First-principles data

## AgHg<sub>2</sub>AlTe<sub>4</sub> (I-42m, no. 121), gold incorporated on the mercury sublattice (AuHg), on 1 of 8 sublattice sites
HSE results
theoretical maximum bandgap in the neighbourhood of the Fermi energy: 0.628 eV
maximum spin magnetic moment on a single atom: 0.101 μB

## Ta<sub>3</sub>FeS<sub>6</sub> (P6<sub>3</sub>22, no. 182), manganese incorporated on the iron sublattice (MnFe), on 1 of 4 sublattice sites
GGA-PBEsol results
unit-cell edge length a: 5.677 Å
lattice constant c: 11.65 Å
⟨d<sub>NN</sub>⟩ (dopant site, 6-fold coordination): 2.440 Å
relative change in volume per atom: 2.439 %

## LiNi2Si, (110) film, about 10 Å thick
LDA results
electronic DOS in a window of about ±0.2 eV centered on the Fermi energy: 0.542 states/eV per atom

## SrAg<sub>2</sub>SeTe (P3m1, no. 156), neutral missing strontium atom (VSr), cell size N<sub>atoms</sub> = 30
HSE results
remark: doubtful
net μ<sub>spin</sub> per cell: 0.500 μB
maximum spin magnetic moment on a single atom: 0.088 μB

## B2 KF (110) surface, 6.7 Å slab
r²SCAN results
ionization energy: 5.76 eV
expt.: KF (Fm-3m): ionisation energy 10.44 eV (photoelectric threshold)

## Mg2Si (Pnma), (010) surface, 6.3 Å film
LDA results
remark: doubtful: it includes the strain energy of another functional's geometry
E<sub>surf</sub>: 1.07 J m-2

## HgGa<sub>4</sub>As<sub>4</sub>S (11-20) surface (R3m, no. 160), 4.0 Å slab
GGA-PBEsol results
remark: doubtful: the cells may differ in a second way, such as a distortion that only some of them made, so their differences needn't come from the stated change
ionization energy: 5.39 eV

## MnSbO<sub>4</sub> (P2/c, no. 13)
r²SCAN results
heat of formation: -1.76 eV/atom

## Li<sub>2</sub>TlI<sub>3</sub> (P-4m2, no. 115), neutral missing thallium atom (VTl), cell size N<sub>atoms</sub> = 48
HSE results
theoretical maximum bandgap in the neighbourhood of the Fermi energy: 3.672 eV
net μ<sub>spin</sub> per cell: 1 μB
maximum spin magnetic moment on a single atom: 0.051 μB

## Fe4Co3, (001) film, about 10 Å thick ({100} on the underlying cubic axes)
GGA-PBEsol results
electronic DOS in a window of about ±0.2 eV centered on the Fermi energy: 1.101 states/eV per atom
spin polarization near the Fermi level: -72.58 %
maximum spin magnetic moment on a single atom: 2.953 μB

## VO2 (C2/m)
r²SCAN results
heat of formation: -2.59 eV/atom
expt.: V2O4 (P21/c): formation enthalpy -342 kcal/mol (298 K)

## Ag<sub>2</sub>TlAsS<sub>4</sub> (001) surface (I222, no. 23), 12.1 Å slab
HISS results
ionization energy: 6.21 eV

## MoPt6Ni5 (Cmmm), Cu substituting for Pt (next to 2 Mo, 6 Ni and 4 Pt), 1 in 18
r²SCAN results
electronic DOS in a window of about ±0.4 eV centered on the Fermi energy: 0.915 states/eV per atom
spin polarization near the Fermi level: -39.60 %
maximum spin magnetic moment on a single atom: 0.887 μB

## NbW (Cmmm, no. 65)
r²SCAN+rVV10 results
electronic DOS in a window of about ±0.2 eV centered on the Fermi energy: 0.645 states/eV per atom
⟨v<sub>F</sub>⟩: 7.291 10⁵ m/s

## LiAgSO4 (I-4), (100) surface, 5.1 Å film
GGA-PBEsol results
ionization energy: 6.61 eV

## ordered MoSe<sub>0.5</sub>Te<sub>1.5</sub> (Cm, no. 8), 2D form, 3-layer
rSCAN results
theoretical band gap E<sub>g</sub>: 0.71 eV

## IrAg<sub>2</sub>Zn<sub>5</sub> (C2/m, no. 12), neutral antisite zinc on the silver sublattice (ZnAg), cell size N<sub>atoms</sub> = 32
vdW-DF-cx results
electronic DOS in a window of about ±0.4 eV centered on the Fermi energy: 0.282 states/eV per atom

## Cu<sub>2</sub>Ru<sub>3</sub>O<sub>8</sub> (100) surface (C2/m, no. 12), 9.4 Å slab
LDA results
magnetic moment: 0.08 μB per atom

## GaAl<sub>4</sub>As<sub>2</sub>Sb<sub>3</sub> (R3m, no. 160), phosphorus incorporated on the antimony sublattice (PSb) (next to 3 Al and 1 Ga), on 1 of 12 sublattice sites
B1WC results
theoretical maximum bandgap in the neighbourhood of the Fermi energy: 1.151 eV
theoretical gap between the highest occupied and lowest unoccupied levels: 1.151 eV

## Ti<sub>2</sub>NiAl (100) surface (I4/mmm, no. 139), 10.3 Å slab
HSEsol results
theoretical band gap E<sub>g</sub>: 0.00 eV

## Pt<sub>3</sub>Ni<sub>2</sub>Al (Cmmm, no. 65)
GGA-PBEsol results
unit-cell edge length a: 3.857 Å
b-axis lattice constant: 11.59 Å
lattice constant c: 7.095 Å
density: 15.28 g/cm³
mean nearest-neighbour distance: 2.589 Å
smallest interatomic separation: 2.573 Å

## Ta<sub>3</sub>W<sub>4</sub>Cr (P4/mmm, no. 123), vanadium incorporated on the tungsten sublattice (14-fold site), on 1 of 16 sublattice sites
SevenNet-0 (machine-learned potential) results
substitution energy: 0.11 eV

## Bi<sub>3</sub>AsSe<sub>3</sub> (010) surface (P2<sub>1</sub>/m, no. 11), 8.4 Å slab
r²SCAN+D4 results
remark: doubtful: it includes the strain energy of another functional's geometry
E<sub>surf</sub>: 0.38 J m-2

## CrPSe<sub>4</sub> (P-1, no. 2), neutral missing selenium atom (VSe) (site 2 of 4), cell size N<sub>atoms</sub> = 36
HSE results
theoretical maximum bandgap in the neighbourhood of the Fermi energy: 1.346 eV
theoretical gap between the highest occupied and lowest unoccupied levels: 1.346 eV
net μ<sub>spin</sub> per cell: 18 μB
maximum spin magnetic moment on a single atom: 3.191 μB

## YSc2Rh3 (P4/mmm), Au substituting for Rh (13-fold site), 1 in 12
r²SCAN results
electronic DOS in a window of about ±0.4 eV centered on the Fermi energy: 0.455 states/eV per atom

## TlInTiF6 (Cm), (010) surface, 12.1 Å film
HISS results
theoretical band gap E<sub>g</sub>: 3.86 eV

## TiRuAgAl (I-4m2), (100) surface, 3.7 Å film
r²SCAN results
mean nearest-neighbour distance: 2.513 Å
geometric slab thickness excluding atomic radii: 2.601 Å
smallest interatomic separation: 2.388 Å

## ScTe (11-20) surface (P6<sub>3</sub>/mmc, no. 194), 10.2 Å slab
HISS results
remark: doubtful: it includes the strain energy of another functional's geometry
E<sub>surf</sub>: 0.68 J m-2

## La<sub>2</sub>MnIr<sub>3</sub>Si<sub>4</sub> (P-4m2, no. 115), neutral antisite manganese on the lanthanum sublattice (MnLa), cell size N<sub>atoms</sub> = 30
GGA-PBEsol results
electronic DOS in a window of about ±0.4 eV centered on the Fermi energy: 0.664 states/eV per atom
spin polarization near the Fermi level: -18.30 %
net μ<sub>spin</sub> per cell: 9.67 μB
maximum spin magnetic moment on a single atom: 3.737 μB

## Ru<sub>3</sub>Sn<sub>7</sub> (Im-3m, no. 229), zinc incorporated on the tin sublattice (ZnSn) (7-fold site), on 1 of 28 sublattice sites
MACE-MPA-0+D3(BJ) (machine-learned potential) results
substitution energy: 0.87 eV

## Sc3Ru2Ir (P4/mmm)
GGA-PBEsol results
remark: without LO-TO splitting
highest optical phonon frequency at Γ: 309 cm^-1

## MgScZr<sub>2</sub> (Pmm2, no. 25), neutral antisite magnesium on the zirconium sublattice (MgZr) (next to 4 Mg, 2 Sc and 6 Zr), vs. pure elements, 32 atoms/cell
GGA-PBEsol results
formation enthalpy: 0.25 eV